Simulation summary

rev-vdW-DF2 run on bare Au(111), ordered monolayer of the alcohol C12H26O (R-OH → RO* + ½ H2, R = dodecyl) (remark: this kind of calculation missed its lab check; without the herringbone reconstruction) finished: packing density with the lowest energy per molecule (out of 3.92, 4.58 and 5.49) = 4.58 molecules/nm²
DFT-HSE06 run on oxygen vacancy with 2 incorporated hydrogen atoms near the interface of amorphous HfO2 on amorphous InGa3Zn2O8, distance from interface 1 into the amorphous InGa3Zn2O8: 0.7 Å (remark: one site in one model; shallow levels aren't counted; the passivant doesn't stay bonded at the defect; includes a wider rearrangement of the stack) finished: stable charge across the gap of amorphous InGa3Zn2O8 = 4 e
r2SCAN+rVV10 run on bare α-Al2O3(0001), gain peak (mostly the antisymmetric deformation of CH3 bonded to Si; the 2nd highest in wavenumber of 3 such) in the infrared difference spectrum (after less before, reacting groups only, field normal to the surface, 20 cm-1 line width) of the step SiMe3Cl → SiMe3* + Cl*, 1.4 nm² cell (remark: not checked against measurements; other bonds also changed, which the equation doesn't show; the product may have lower forms) finished: infrared intensity gained (per cell, as that of one line of the same height) = 4.9 km/mol
HSE06 on r2SCAN geometries run on CdTe:P (F-43m, N_P = 4.5×10²⁰ cm⁻³, 3.12% of Te sites), ordered doping with neutral centers, lattice parameters constrained to undoped r2SCAN+rVV10 values, excluding spin-orbit coupling (remark: not checked against measurements) finished: Fermi level below the valence band edge = 0.127 eV, Fermi level below the conduction band edge = 1.625 eV
DFT-r2SCAN run on regular As-As bond with added NH near the interface of Al2O3 on As-terminated GaAs(001), top interface Al2O3/GaAs(001) with As termination, no. 1, 1.0 Å on the GaAs side (remark: one site in one model; the passivant doesn't stay bonded at the defect; this method missed its lab check) finished: N-H bond length (charge state -2) = 1.016 Å, harmonic N-H stretch wavenumber (charge state -2) = 3470 cm-1, anharmonic N-H stretch wavenumber (charge state -2) = 3307 cm-1, harmonic N-D stretch wavenumber (charge state -2) = 2535 cm-1, anharmonic N-D stretch wavenumber (charge state -2) = 2448 cm-1
DFT-HSE06 run on an O vacancy with added 2 F near the interface of amorphous HfO2 on amorphous SiO2, 2.7 Å into the amorphous HfO2 from interface 1 (remark: one site in one model) finished: net spin moment (charge state +1) = 1 μB, largest Hirshfeld spin of one atom, on O (charge state +1) = 0.71 μB
DFT-r2SCAN run on amorphous oxide with a metal composition of In:Ga:Zn = 1:1:4, O atom (bonded to 4 Zn; 3.00 Å from the defect) at an O vacancy holding one H (charge -1; as H on metal; the missing O was bonded to 1 Ga and 2 Zn; nearest metals Ga at 1.6 Å, Zn at 1.7 Å, Zn at 2.3 Å, Zn at 3.1 Å and Zn at 3.2 Å) (remark: such values missed their lab check; a learned potential made the glass; metals trap two of the electrons, and in HSE06 such forms are almost never as stable as charge +1) finished: quadrupole coupling C_Q of ¹⁷O = -2.11 MHz, field-gradient asymmetry η = 0.67
DFT-r2SCAN run on HfZrO4 in Pc, Sc on Hf's site next to Y on Hf's site, polar orthorhombic phase, Hf and Zr in alternate (001) planes, charge 0 (remark: such values missed their lab check) finished: initial-state O 1s binding-energy shift from the perfect crystal (one atom 3.9 Å from the defect's centre) = -0.25 eV, initial-state O 1s binding-energy shift from the perfect crystal (one atom 4.7 Å from the defect's centre) = 2.76 eV